Calculated properties

With r2SCAN+D3(BJ), we obtain for a freestanding sheet of MoNbSe2Te2 in Cm (1 layer) an energy of formation of -0.51 eV/atom.
With SCAN+rVV10, we obtain for MgMnIn4Se5S3 in P1 (remark: doubtful: it includes the strain energy of another functional's geometry) an energy of formation of -0.82 eV/atom.
With HSE06 hybrid DFT, we obtain for ScB4 (scandium boride) in P4/mbm (remark: doubtful: it includes the strain energy of another functional's geometry) an energy of formation of -0.51 eV/atom.
With r2SCAN meta-GGA, we obtain for Hg4Mg6SeSTe8 in Pm an energy of formation of -0.75 eV/atom.